r2SCAN+rVV10 run on slab model of the tetragonal HfO₂ (110) surface (P42/nmc, free-standing, 2 cation layers), Miller indices referred to a 3.6 × 3.6 × 5.2 Å cell, 2 H₂O adsorbed per 26 Å² surface cell on each side (remark: not checked against measurements) finished: mean effective coordination number CN_eff for cation plane 1 from the top surface and its counterpart from the bottom surface = 7.05